Calculated properties

| crystal | symmetry | functional | remark | heat of formation [eV atom⁻¹] |
|---|---|---|---|---|
| orthorhombic niobium vanadium nitride NbVN2 | Imm2, no. 44 | OFR2 | doubtful: it includes the strain energy of another functional's geometry | -1.38 |
| trigonal SnGePb | P3m1, no. 156 | r²SCAN | - | 0.21 |
| tetragonal Rb2AsF5 | I4mm, no. 107 | rSCAN | - | -2.65 |
| tetragonal AlPSe4 | I-4, no. 82 | r²SCAN | - | -0.48 |